metatelluric acid (space group P212121), -2.25% (001) biaxial strain by MACE-MPA-0+D3(BJ) (machine-learned potential) → E(ε) − E(0) 1.662 meV per atom, mean biaxial stress (tension positive) -1.011 GPa
beta-lead fluoride, +1.5% (111) biaxial strain by LAK → E(ε) − E(0) 1.995 meV per atom, mean biaxial stress (tension positive) 1.450 GPa
LaCeBr6 (space group P-6), +1% uniaxial strain along [11-20] by PET-OMat-S (machine-learned potential) → E(ε) − E(0) 0.193 meV per atom, uniaxial stress (tension positive) 0.185 GPa
ordered Cd0.4Hg0.6Se0.4Te0.6 (space group Imm2), +3% (001) biaxial strain by PBEsol → E(ε) − E(0) 6.606 meV per atom, mean biaxial stress (tension positive) 1.110 GPa
O8 Te3 Zn2 (space group C2/c), +1% (001) biaxial strain by PBEsol → E(ε) − E(0) 0.787 meV per atom, mean biaxial stress (tension positive) 1.038 GPa
Bi1 K1 O6 Zr2 (space group Pmm2), +2.4% uniaxial strain parallel to [010] by MACE-MPA-0 (machine-learned potential) → E(ε) − E(0) 3.881 meV per atom, uniaxial stress (tension positive) 3.349 GPa
ordered MgSn0.5Ge0.5O3 (space group Cm), -0.8% (100) biaxial strain by MACE-MPA-0 (machine-learned potential) → E(ε) − E(0) 0.873 meV per atom, mean biaxial stress (tension positive) -1.450 GPa
CsKNO8I (space group I-4m2), +2.4% uniaxial strain along [110] by PBE → E(ε) − E(0) 0.265 meV per atom, uniaxial stress (tension positive) 0.228 GPa
ordered Mg0.5Zn0.5SiN2 (space group Pc), -1% (001) biaxial strain by PET-MAD-S 1.6+D3(BJ) (machine-learned potential) → E(ε) − E(0) 2.264 meV per atom, mean biaxial stress (tension positive) -3.472 GPa
Ag3 K1 Se2 (space group C2/m), ε_biax = +3% in the (010) plane, all other strains zero by PBE → E(ε) − E(0) 7.863 meV per atom, mean biaxial stress (tension positive) 1.585 GPa
BaSrZr2O6 (space group P4/mmm), +2% biaxial strain in the (001) plane, other dimensions held by rigid-ion Morse (force field) → E(ε) − E(0) 15.57 meV per atom, mean biaxial stress (tension positive) 8.039 GPa
Al2 Ir1 (space group P4/mmm), +0.5% uniaxial strain parallel to [110] by MACE-MPA-0 (machine-learned potential) → E(ε) − E(0) 0.160 meV per atom, uniaxial stress (tension positive) 0.600 GPa
In1 Nb1 O2 S2 (space group P21), +1.6% (001) biaxial strain by PBEsol → E(ε) − E(0) 3.689 meV per atom, mean biaxial stress (tension positive) 2.517 GPa
rhombohedral Ba2BiTaO6, ε_biax = +3% in the (10-10) plane, all other strains zero by PBEsol → E(ε) − E(0) 22.03 meV per atom, mean biaxial stress (tension positive) 7.566 GPa
Mo6NiRh (space group Pm-3), +1% biaxial strain in the (110) plane by PET-OMAD-S (machine-learned potential) → E(ε) − E(0) 3.275 meV per atom, mean biaxial stress (tension positive) 3.578 GPa
ordered In0.5Ga0.5Se0.5Te0.5 (space group R3m), -1.5% (0001) biaxial strain by PBE+D3(BJ) → E(ε) − E(0) 3.575 meV per atom, mean biaxial stress (tension positive) -1.276 GPa
InGa2P3 (space group I-4m2), +1.5% biaxial strain in the (110) plane by PBEsol → E(ε) − E(0) 3.434 meV per atom, mean biaxial stress (tension positive) 1.723 GPa
Hg3 S1 Te2 (space group P3m1), +1.5% uniaxial strain parallel to [0001] by PBEsol → E(ε) − E(0) 1.217 meV per atom, uniaxial stress (tension positive) 0.856 GPa
zinc-blende CdS (space group F-43m), +3% uniaxial strain along [001], other dimensions held by PBEsol+D3(BJ) → E(ε) − E(0) 5.405 meV per atom, uniaxial stress (tension positive) 2.322 GPa
N6 Sc5 Y1 (space group Pmmm), -2% (001) biaxial strain by MACE-MPA-0 (machine-learned potential) → E(ε) − E(0) 13.45 meV per atom, mean biaxial stress (tension positive) -9.221 GPa
Co1 O1 Pd1 Se1 (space group R3m), -0.75% uniaxial strain parallel to [0001] by CHGNet 0.3.0 (machine-learned potential) → E(ε) − E(0) 0.396 meV per atom, uniaxial stress (tension positive) -1.134 GPa
ordered Si0.5Ge0.5 (space group R3m), +1% (0001) biaxial strain by PBE → E(ε) − E(0) 2.415 meV per atom, mean biaxial stress (tension positive) 1.747 GPa
Na2CdSnSe4 (space group C2/m), -2.25% biaxial strain in the (010) plane by LDA → E(ε) − E(0) 6.344 meV per atom, mean biaxial stress (tension positive) -2.039 GPa
ordered Hf0.5Zr0.5SSe (space group P-3m1), +2% (0001) biaxial strain by PET-OMAD-S+D3(BJ) (machine-learned potential) → E(ε) − E(0) 7.016 meV per atom, mean biaxial stress (tension positive) 2.577 GPa
KGaSe2 (space group I-42d), +0.8% biaxial strain in the (001) plane by PBEsol → E(ε) − E(0) 0.571 meV per atom, mean biaxial stress (tension positive) 0.445 GPa
Ba2 La1 O6 Ta1 (space group R-3), ε_biax = +2% in the (0001) plane, all other strains zero by PET-OMat-S (machine-learned potential) → E(ε) − E(0) 11.36 meV per atom, mean biaxial stress (tension positive) 5.200 GPa
TiSnSe4, sheet, +1.6% biaxial strain in its plane by SevenNet-l3i5 (machine-learned potential) → E(ε) − E(0) 3.774 meV per atom, average in-plane stress σ2D (+ tensile, − compressive) 0.887 N/m
ordered Ba0.5Ca0.5TiO3 (space group P4/mmm), -0.8% uniaxial strain parallel to [110] by rigid-ion Morse (force field) → E(ε) − E(0) 0.632 meV per atom, uniaxial stress (tension positive) -2.105 GPa
Mo2SeTe3 (space group Imm2), +2% biaxial strain in the (010) plane by LDA → E(ε) − E(0) 9.988 meV per atom, mean biaxial stress (tension positive) 3.316 GPa
In6As5Sb (space group P3m1), -3% biaxial strain in the (11-20) plane by PBEsol → E(ε) − E(0) 16.44 meV per atom, mean biaxial stress (tension positive) -3.076 GPa
HgZnS2 (space group P3m1), +2% uniaxial strain along [11-20] by PBE → E(ε) − E(0) 1.428 meV per atom, uniaxial stress (tension positive) 1.053 GPa
ordered Ge0.5Si0.5O2 (space group Cmmm), applied [010]–[100] shear of +1.5% by PBEsol → E(ε) − E(0) 0.394 meV per atom, τ_shear 1.012 GPa